Simulation summary

| Compound | Symmetry | Case | Functional | Remark | Result |
|---|---|---|---|---|---|
| rhombohedral Al6Ge5 | R-3c | Zn_Al, 1 in 24 | r2SCAN | - | a 11.45 Å; lattice parameter c 11.69 Å; avg. dopant–NN distance (5 neighbors) 2.599 Å; change in cell volume per atom -0.208 % |
| rhombohedral CoO2Pt | R-3m | Mg_Co, 1 in 7 | r2SCAN | - | a 2.825 Å; lattice parameter c 17.90 Å; avg. dopant–NN distance (6 neighbors) 1.976 Å; change in cell volume per atom 0.816 % |
| orthorhombic Co2Fe4Ni5Pt5 | Amm2 | Ag_Pt (next to 2 Co, 4 Fe, 2 Ni and 4 Pt), 1 in 10 | r2SCAN | - | a 3.732 Å; b lattice parameter 7.513 Å; lattice parameter c 14.44 Å; avg. dopant–NN distance (12 neighbors) 2.682 Å; change in cell volume per atom 0.322 % |
| Cu5GePd6 | - | slab cut parallel to the (010) plane, about 13 Å thick (on the ordered crystal's own axes) | PBEsol | - | a 4.208 Å; b lattice parameter 5.934 Å; mean nearest-neighbour (NN) spacing 2.532 Å; height difference Δz between the highest and lowest atoms 10.77 Å |
| Ru2PtCuAl2 | P4/mmm | Pd substituting for Pt, 1 in 4 | r2SCAN | - | a 3.014 Å; lattice parameter c 8.830 Å; avg. dopant–NN distance (14 neighbors) 2.815 Å; change in cell volume per atom -0.025 % |
| orthorhombic Ag2S2SnTe2Zn | Fmm2 | Al_Sn, 1 in 4 | r2SCAN | - | a 7.888 Å; b lattice parameter 8.600 Å; lattice parameter c 12.61 Å; avg. dopant–NN distance (4 neighbors) 2.457 Å; change in cell volume per atom -2.024 % |
| cubic chromium nitride | - | Ti_Cr, 1 in 16 | PBEsol | not the ground state | a 4.066 Å; avg. dopant–NN distance (6 neighbors) 2.068 Å; change in cell volume per atom 1.353 % |
| orthorhombic AsAu2RbS4 | I222 | Si_As, 1 in 4 | r2SCAN | - | a 6.312 Å; b lattice parameter 7.790 Å; lattice parameter c 8.657 Å; avg. dopant–NN distance (4 neighbors) 2.151 Å; change in cell volume per atom -3.514 % |